DFT results

When CdInO(AsO4) [C2/c] is calculated with DFT (r2SCAN), the volume per atom is 13.4 Å3/atom.